DFT results

monoclinic Ba3Te2F2 (#12) was studied in r2SCAN+rVV10 shifted to the HSE06 gap, where its refractive index at long wavelengths equals 2.23, its electronic permittivity equals 4.96, its refractive index at 589 nm equals 2.39, its birefringence at long wavelengths equals 0.146, its birefringence at 589 nm equals 0.215 and its Abbe number equals 8.6.
Within r2SCAN meta-GGA, Nb2RuB2 (Immm) is found to have a formation energy of -0.65 eV per atom.
Within r2SCAN meta-GGA, Sc8Ge3PS4 (R-3m) is found to have a states at the Fermi level of 0.20 per eV per atom.
MnPO4 (Pnma) was studied in r2SCAN+U, where its hole mass (along b) equals 2.8 m_e, its hole mass (along c) equals 2.9 m_e and its hole mass (along a) equals 6.5 m_e.
Within r2SCAN + SOC, triclinic C15H17AgN2O2S (#2) is found to have a valence spin splitting of 0.00 meV, a valence spin splitting coefficient α of 0.00 eV Å, a conduction spin splitting of 0.00 meV and a conduction spin splitting coefficient α of 0.00 eV Å.
orthorhombic Ca(VO)2(PO4)2 (#43) was studied in r2SCAN+U, where its electron effective mass equals 2.80 electron masses.
Within r2SCAN meta-GGA, Sc4HfAl2 (R-3m) is found to have a volume of 21.4 Å³ per atom.
tetragonal LaYIn6 (#123) was studied in r2SCAN meta-GGA, where its mean interband ε2 from 800 to 2500 nm equals 37.
Within r2SCAN+rVV10, monoclinic Hg2SeIBr (#12) is found to have a field gradient Vzz (Se) of -20.7 ×10²¹ V/m², a field gradient's asymmetry (Se) of 0.59, a field gradient Vzz (I) of 45.2 ×10²¹ V/m², a field gradient's asymmetry (I) of 0.54, a quadrupole coupling size (I) of 753 MHz and a highest NQR line (I) of 215 MHz.
Within r2SCAN meta-GGA, K4BaH6 (Cmcm) is found to have an electrons per atom (filled shells, K 3p) of 6.0, a band centre from the valence band top (filled shells, K 3p) of -12.84 eV, an electrons per atom (filled shells, Ba 5p) of 6.0, a band centre from the valence band top (filled shells, Ba 5p) of -11.67 eV, an electrons per atom (filled shells, H 1s) of 1.6 and a band centre from the valence band top (filled shells, H 1s) of -0.42 eV.
monoclinic Sr2InRuO6 (#14) was studied in r2SCAN meta-GGA, where its shear modulus equals 70.8 GPa, its Young's modulus equals 185 GPa, its Poisson ratio equals 0.31, its density equals 6.21 g/cm³, its hydrostatic bulk modulus equals 160 GPa and its universal anisotropy index equals 0.07.
tetragonal CeAu4Cd2 (#139) was studied in r2SCAN meta-GGA, where its mean Bader basin volume (Ce) equals 20.5 Å³, its mean Bader basin volume (Au) equals 22.5 Å³ and its mean Bader basin volume (Cd) equals 16.5 Å³.